When the ligand transfer F* + GaCl3 → Cl* + GaFCl2, which hands Cl to a top Si atom (originally bonded to 3 O and 1 F) on amorphous SiO2 surface with an F coverage of 4.1 nm⁻² (1.45 nm² surface cell) is calculated with transition-state theory on HSE06-D3(BJ)//r2SCAN+rVV10 (remark: r2SCAN+rVV10 missed its lab check on barriers; one patch of a glass that a learned potential made; the products lie above the transition state; the surface is metastable, as it has a lower form), the common logarithm of the reaction frequency per free site in s⁻¹ at 150 °C, gas supplied at 1 Torr is -6.5, the common logarithm of the reaction frequency per free site in s⁻¹ at 250 °C, gas supplied at 1 Torr is -5.1, the common logarithm of the reaction frequency per free site in s⁻¹ at 350 °C, gas supplied at 1 Torr is -4.2, the log10 of the rate constant (s⁻¹) from the adsorbed state at 150 °C is -3.4, the log10 of the rate constant (s⁻¹) from the adsorbed state at 250 °C is -0.5 and the log10 of the rate constant (s⁻¹) from the adsorbed state at 350 °C is 1.4.

We ran transition-state theory on HSE06-D3(BJ)//r2SCAN+rVV10 on the reaction GeH3SiH3(g) → GeH2SiH3* + H* (dissociative adsorption) at the two atoms of one dimer (bare Si and bare Si) on 2×1-reconstructed Si(001) with all other surface sites terminated by H (2.36 nm² supercell) (remark: r2SCAN+rVV10 missed its lab check on barriers) and found that its log10 of the number of barrier crossings per second per free site from the gas at 1 Torr and 400 °C is 4.4, its log10 of the number of barrier crossings per second per free site from the gas at 1 Torr and 600 °C is 3.8, its log10 of the number of barrier crossings per second per free site from the gas at 1 Torr and 800 °C is 3.4, its log10 of the number of barrier crossings per second per free site from the gas at 1 Torr and 1000 °C is 3.2, its log10 of the rate constant (s⁻¹) for reaction from the adsorbed state at 400 °C is 10.9 and its log10 of the rate constant (s⁻¹) for reaction from the adsorbed state at 600 °C is 11.2.

We ran transition-state theory on HSE06-D3(BJ)//r2SCAN+rVV10 on the etch step (*Ge)(*Si)GeF2 + HF(g) → (*Ge)GeF3 + *SiH (HF breaking the Ge-Si back bond; once the site has reacted with 1 F2) on F-covered Si0.5Ge0.5(100) surface (2×1, 1 F on each dimer atom) (at the Ge (initially F 1.72/1.78 Å, Si 2.40 Å, Ge 2.43 Å) where the 2.40 Å bond breaks, 1.22 nm² cell area) (remark: r2SCAN+rVV10 missed its lab check on barriers; one random arrangement of the alloy) and found that its decadic logarithm of the barrier-crossing frequency per vacant site in s⁻¹ from the gas at 1 Torr and 25 °C is -24.0, its decadic logarithm of the barrier-crossing frequency per vacant site in s⁻¹ from the gas at 1 Torr and 250 °C is -12.5, its decadic logarithm of the barrier-crossing frequency per vacant site in s⁻¹ from the gas at 1 Torr and 600 °C is -6.3, its log10 of the rate constant in s⁻¹ for reaction from the adsorbed state at 25 °C is -20.3, its log10 of the rate constant in s⁻¹ for reaction from the adsorbed state at 250 °C is -6.1 and its log10 of the rate constant in s⁻¹ for reaction from the adsorbed state at 600 °C is 1.5.

When the reaction Si2H6(g) + H* → Si2H5* + H2(g) (exchange with a surface group; the molecule's Si atom gives one of its own H atoms to the leaving group, and takes the surface's) at a surface Ge atom on hydrogen-covered germanium (110) surface (1.36 nm² surface cell) is calculated with transition-state theory on ωB97M-V//r2SCAN+rVV10 (remark: not checked against measurements), the log10 of the number of barrier crossings per second per free site from the gas at 1 Torr, 300 °C is -13.1, the log10 of the number of barrier crossings per second per free site from the gas at 1 Torr, 400 °C is -10.5, the log10 of the number of barrier crossings per second per free site from the gas at 1 Torr, 500 °C is -8.6, the log10 of the rate constant in s⁻¹ from the adsorbed state at 300 °C is -5.4, the log10 of the rate constant in s⁻¹ from the adsorbed state at 400 °C is -2.6 and the log10 of the rate constant in s⁻¹ from the adsorbed state at 500 °C is -0.5.